1. MgCdSTe [R3m]: PET-MAD-S 1.6 (machine-learned potential) formation energy per atom -1.00 eV per atom
2. orthorhombic ordered ZnS₀.₅Se₀.₅ [No. 26]: r²SCAN V/N 21.1 Å³/atom
3. orthorhombic BaZnF₄ [No. 63]: r²SCAN density 5.327 g/cm³, mean nearest-neighbour (NN) spacing 2.109 Å, a-axis lattice constant 4.249 Å, b 14.21 Å, unit cell dimension c 5.754 Å, Zn-site bond length averaged over the 6 nearest neighbours 2.023 Å
4. trigonal Sn₅C [No. 156]: PET-OMat-S (machine-learned potential) lowest optical phonon frequency at Γ (imaginary shown as negative) 25.46 cm-1
5. trigonal Mo₃AlCN [No. 164], at the lattice parameters of Ti₃AlCN: r²SCAN mean nearest-neighbour (NN) spacing 2.223 Å, mean distance between the Mo site and its first-shell neighbors 2.143 Å
6. tetragonal W₃V [No. 123]: TM V/N 15.2 Å³/atom
7. Ga2Al4N5P [P3m1], +1.5% biaxial strain in the (11-20) plane: PET-OMat-S (machine-learned potential) V/N 12.5 Å³/atom
8. tetragonal ZrNb₃C₄ [No. 139]: AM05 formation energy per atom -0.69 eV per atom
9. SnTiO3 [P21/m]: GGA-PBEsol calculated direct gap Eg,dir 2.112 eV
10. orthorhombic Zr₃VCo₂ [No. 42]: r²SCAN Zr–neighbour distance averaged over the 15 closest atoms 3.061 Å
11. Co4Si [I4/m]: PBEsol+DMFT maximum PM-phase persistent d-shell moment 0.478 μ_B, maximum instantaneous local moment of a d shell 1.501 μ_B, mass enhancement m*/m 1.814
12. tetragonal CaGaN [No. 129]: HISS calculated energy band gap 0.00 eV